Q: What does rev-vdW-DF2//r²SCAN+rVV10 give for (cyclopentadienyl)tris(dimethylamido)hafnium adsorbed on bare copper(100) (1.01 nm² cell) (remark: this method missed its lab check on desorption; crowded by its periodic images; the adsorbed molecule has a nearly broken bond)?
A: The molecular ΔE_ads (negative for binding) is -1.19 eV.

Task: estimate the transition-state theory on r²SCAN+rVV10 result for (1,3-cyclohexadiene)(p-cymene)ruthenium adsorbed on a full inhibitor layer of acetylacetone (enol) (bound by Hacac → C5H7O2* + ½ H2; 3.4 per nm²), less one molecule per cell, on TiN (100), bare (1.78 nm² cell, gas at 10 Pa) (remark: not checked against measurements; its electronic state is in doubt; with estimated vibrations).
Answer: base-10 logarithm of the equilibrium fractional coverage of the intact adsorbate at 250 °C, without reactions -9.7

Q: What does r²SCAN+rVV10 give for the reaction Al(iBu)3 → Al(iBu)2* + iBu* (Al(iBu)3 = triisobutylaluminium) at a full inhibitor layer of butanethiol (bound by BuSH → C4H9S* + ½ H2; 6.1 per nm²) on bare tungsten(110) (1.48 nm² cell) (remark: not checked against measurements; from a constrained structure, not a true saddle)?
A: The ETS relative to the separated reactants is 10.76 eV, the ETS − EIS, with the adsorbed state as initial state (IS) is 11.30 eV and the increase in TS energy caused by the inhibitor, relative to the uninhibited surface, each at its best site is 13.79 eV.

Q: What does transition-state theory on r²SCAN+rVV10 give for the reaction [C12H28NSi]* + HfCl4 → Cl* + [C12H28NSi]HfCl3* at a full inhibitor layer of (dimethylamino)dimethyl(octyl)silane (bound by SiMe2(nOct)(NMe2) → SiC12H28N* + ½ H2; 1.9 per nm²), less one molecule per cell, on bare Ru(0001) (1.57 nm² cell, gas at 10 Pa) (remark: not checked against measurements; from a constrained structure, not a true saddle; the reference layer relaxed to a lower form; with estimated vibrations)?
A: The base-10 logarithm of the Arrhenius A factor for reaction from the adsorbed precursor state in s⁻¹ at 250 °C is 12.0 and the log10(k/s⁻¹) from the adsorbed state at 250 °C is 6.8.

Task: estimate the transition-state theory on optB88-vdW//r²SCAN+rVV10 result for the reaction O-H* + MoCl5 → O-MoCl4* + HCl at a full inhibitor layer of (dimethylamino)dimethyl(octyl)silane (bound by SiMe2(nOct)(NMe2) + H* → SiC10H23* + C2H7N; 2.8 per nm²) on amorphous SiO2 with 4.1 OH/nm² (1.45 nm² cell, gas at 10 Pa) (remark: not checked against measurements; a higher saddle may lie on the way; an unconfirmed saddle; one patch of a glass that a learned potential made; the slab has a lower form; with estimated vibrations).
Answer: log10(k/s⁻¹) from the adsorbed state at 400 °C -14.2

Task: estimate the transition-state theory on r²SCAN+rVV10 result for tetrakis(dimethylamido)hafnium adsorbed on a full inhibitor layer of phenol (bound by phenol → C6H5O* + H*; 1.7 per nm²) on a-Si3N4 with 4.3 NH2/nm² and 4.3 NH/nm² (1.16 nm² cell) (remark: not checked against measurements; one patch of a glass that a learned potential made; the slab has a lower form; with estimated vibrations).
Answer: Arrhenius activation energy Ea,des for desorption of the intact molecule, T = 250 °C 1.02 eV, log10 of the prefactor of molecular desorption in s⁻¹ at 250 °C 19.1, log10 k_des (k_des in s⁻¹) for desorption of the intact molecule at 150 °C 7.0, log10 k_des (k_des in s⁻¹) for desorption of the intact molecule at 250 °C 9.3 and log10 k_des (k_des in s⁻¹) for desorption of the intact molecule at 350 °C 10.9

Task: estimate the transition-state theory on rev-vdW-DF2//r²SCAN+rVV10 result for HfCl4 adsorbed on a full inhibitor layer of trimethoxy(propyl)silane (bound by Si(nPr)(OMe)3 + H* → SiC5H13O2* + CH4O; 2.0 per nm²) on amorphous TiO2 with 4.1 OH/nm² (1.46 nm² cell, gas at 10 Pa) (remark: not checked against measurements; it binds more strongly between the inhibitors; one patch of a glass that a learned potential made; with estimated vibrations).
Answer: base-10 logarithm of the equilibrium fractional coverage of the intact adsorbate at 250 °C, without reactions -2.0

Task: estimate the transition-state theory on optB88-vdW//r²SCAN+rVV10 result for dimethylbis(methylcyclopentadienyl)hafnium adsorbed on a full inhibitor layer of acetylacetone (enol) (bound by Hacac + OH* → C5H7O2* + H2O; 3.3 per nm²) on amorphous HfO2 with 6.7 OH/nm² (1.19 nm² cell, gas at 10 Pa) (remark: not checked against measurements; one patch of a glass that a learned potential made; with estimated vibrations).
Answer: base-10 logarithm of the equilibrium fractional coverage of the intact adsorbate at 250 °C, without reactions -6.2

Q: What does HSE06-D3(BJ)//r²SCAN+rVV10 give for the reaction MoCl5 → MoCl4* + Cl* at a full inhibitor layer of acetic acid (bound by AcOH + OH* → C2H3O2* + H2O; 3.4 per nm²) on amorphous WO3 with 4.1 OH/nm² (model of the native oxide on W) (1.46 nm² cell) (remark: not checked against measurements; one patch of a glass that a learned potential made)?
A: The ETS relative to the separated reactants is -0.67 eV, the ETS − EIS, with the adsorbed state as initial state (IS) is 0.64 eV, the increase in TS energy caused by the inhibitor, relative to the uninhibited surface, each at its best site is 0.28 eV and the reaction energy to the adsorbed products, relative to the separated reactants is -1.53 eV.

Q: What does transition-state theory on rev-vdW-DF2//r²SCAN+rVV10 give for the reaction [C4H9S]* + Hf(NMe2)4 → NMe2* + [C4H9S]Hf(NMe2)3 (Hf(NMe2)4 = tetrakis(dimethylamido)hafnium) at a full inhibitor layer of butanethiol (bound by BuSH + NH2* → C4H9S* + NH3; 3.4 per nm²), less one molecule per cell, on 2×1 reconstruction of Si(100) with one NH2 and one H coadsorbed on each dimer and NH2 at the same end of every dimer in a row (1.18 nm² cell, gas at 10 Pa) (remark: not checked against measurements; from a constrained structure, not a true saddle; with estimated vibrations)?
A: The log10(k/s⁻¹) from the adsorbed state at 250 °C is -1.4.

Q: What does transition-state theory on rev-vdW-DF2//r²SCAN+rVV10 give for MoCl5 adsorbed on Si0.5Ge0.5(100)-(2×1) slab with one H adsorbed on each atom of the surface dimers (1.22 nm² cell, gas at 10 Pa) (remark: not checked against measurements; one random arrangement of the alloy)?
A: The base-10 logarithm of the equilibrium fractional coverage of the intact adsorbate at 250 °C, without reactions is -5.8.

Q: What does r²SCAN+rVV10 give for tricarbonyl(2,3-dimethylbutadiene)ruthenium adsorbed on clean tungsten-terminated WC(0001) (0.88 nm² cell)?
A: The shortest C–W distance between the molecule and the surface (C in the molecule, W in the surface) is 2.15 Å, the shortest O–W distance between the molecule and the surface (O in the molecule, W in the surface) is 2.16 Å, the maximum relative elongation of the molecule's C–O bonds on adsorption is 10 % and the net charge of the adsorbed molecule by Bader charge analysis is -2.71 e.